Computed values

We ran MS2 on BaSrPdAg in F$\bar{4}$3m, No. 216 and found that its formation energy per atom is -0.3 eV atom⁻¹.